Simulation summary

Cd3STe4Zn2 [Cm, No. 8] / Stillinger-Weber (force field) (remark: without LO-TO splitting) / top optical phonon: 399 cm-1
Au6Hg2Pt3Zn [Cmm2, No. 35], (100) biaxial strain, ε = +2% / HSE06 / calculated band gap: 0.0 eV